First-principles data

Calculations on a (101) slab of As2 Ba1 Cu2 (thickness: approx. 8 Å, indexing: ordered cell, substitution: Bi for outermost As) with PBEsol yield a workfunction of 4.49 eV.
With PBEsol, we obtain for Na1 O3 Ta1 (R3c, rhombohedral) a density of 7.039 g/cm3, a mean distance to the closest neighbouring atom of 2.051 Å, a cell parameter a of 5.499 Å, a c-axis lattice parameter of 13.62 Å and an average distance from Ta to its 6 nearest neighbors of 1.982 Å. As measured, Na1 O3 Ta1 (perovskite type, Pnma) has a density of 7.119 g/cm³ (X-ray cell volume).
Calculations on Au1 Cu1 Ni4 Sn2 (R-3m, rhombohedral) with BLYP yield a density of states within about 0.4 eV of the Fermi energy of 0.521 states/eV per atom.
With HSE06@PBE, we obtain for Al1 Ga1 S3 (0 0 1) (C2/m, monoclinic) (6.8 Å thick layer) a valence band maximum below the vacuum level of 7.34 eV.